Calculated properties

An isolated sheet of MoSSe (space group P-3m1) (3 layers) was studied in revPBE (remark: doubtful), where its ionisation energy equals 4.45 eV. An isolated sheet of monoclinic indium monoselenide (space group C2/m) (1 layer) was studied in r2SCAN, where its ionisation energy equals 5.66 eV. Within PBE, Cd2SSe(11-20) (space group P3m1) (8.6 Å film) is found to have an ionisation energy of 5.97 eV. Within HSE06, an isolated sheet of In2TeS is found to have an ionisation energy of 5.71 eV. Within r²SCAN+D4, the (010) surface of Be3ZnSTeSe2 (space group Cm) (3.8 Å film) is found to have an ionisation energy of 5.74 eV. An isolated sheet of platinum disulfide (PtS2) (space group P-3m1) (3 layers) was studied in LDA+SOC, where its ionisation energy equals 5.60 eV. GaAl2PAs2(11-20) (space group P3m1) (4.0 Å film) was studied in PBEsol, where its ionisation energy equals 5.63 eV. A (11-20) slab of CdHgS2 (cadmium mercury sulfide) (space group P3m1) (4.2 Å film) was studied in HSE06@PBE, where its ionisation energy equals 6.57 eV. Within PBE0@PBE, an isolated sheet of cadmium chloride (CdCl2) (space group R-3m) (2 layers) is found to have an ionisation energy of 9.34 eV. An isolated sheet of BiSbSe3 (space group R3m) (2 layers) was studied in RPBE+D3 (remark: doubtful), where its ionisation energy equals 5.34 eV. cubic gallium antimonide(110) (17.3 Å film) was studied in PBEsol, where its ionisation energy equals 4.49 eV. Experimentally, it has an ionisation energy of 4.76 eV (single crystal, (110) face, photoelectric threshold). Within r2SCAN, an isolated sheet of Hf2TeSeS2 is found to have an ionisation energy of 5.84 eV.